Simulation summary

Compound & Space group & System & Method & Remark & Calculated band gap [eV] \\
\hline
polar orthorhombic (Pca21) HfO2 & - & (001) film at 0% biaxial strain & PBEsol & not checked against measurements & 4.4 \\
Ca2HfO4 & Pbca & - & HSE06 on r2SCAN+rVV10 geometries & - & 6.1 \\